[BEEF-vdW] orthorhombic Y₄SeS₃ [Cmmm]: density of states within about 0.4 eV of the Fermi level = 0.429 states/eV per atom
[MS-B86bl] As2Te5 [C2/m]: density of states within about 0.4 eV of the Fermi level = 0.152 states/eV per atom
[v2-sregTM] monoclinic Sc₄CN [P2/m], neutral N-site vacancy (V(N)), 24-atom host supercell: density of states within about 0.4 eV of the Fermi level = 0.837 states/eV per atom
[r²SCAN+D3(BJ)-ATM] rhombohedral Ti₂Si₂MoC₅ [R3m]: density of states within about 0.4 eV of the Fermi level = 0.320 states/eV per atom
[rVV10] monoclinic HfPt₃S₂Se₆ [Cm], neutral Se antisite on the S site (Se(S)) (next to 1 Hf and 2 Pt), 24-atom host supercell (remark: doubtful: it relaxed to a cell whose proportions differ from the given one's by over 8%): density of states within about 0.4 eV of the Fermi level = 0.191 states/eV per atom
[LDA+SOC] hexagonal SrCaPt₆Ga₄ [P6/mmm] (remark: doubtful): density of states within about 0.4 eV of the Fermi level = 0.265 states/eV per atom
[AM05] orthorhombic HfTa₂WSi₂ [Fmm2]: density of states within about 0.4 eV of the Fermi level = 0.614 states/eV per atom
[HSE06] Ta2RhC [R-3m]: density of states within about 0.4 eV of the Fermi level = 0.380 states/eV per atom
[HSE12] orthorhombic Ti₆Co₂NiPd₃ [Cmmm]: density of states within about 0.4 eV of the Fermi level = 0.584 states/eV per atom
[r2SCAN] hexagonal SrPt₃Si₂ [P6/mmm], Sn incorporated on the Si sublattice (Sn(Si)), 1-in-12 replacement: density of states within about 0.4 eV of the Fermi level = 0.460 states/eV per atom
[HSEsol] Ba4Zn3Ge [Pmm2], neutral Zn-on-Ge antisite, 32-atom cell: density of states within about 0.4 eV of the Fermi level = 0.738 states/eV per atom
[PBEsol] tetragonal Nb₅Fe₄Si₄ [I4/m], neutral Nb antisite on the Si site (Nb(Si)), 26-atom host supercell: density of states within about 0.4 eV of the Fermi level = 0.765 states/eV per atom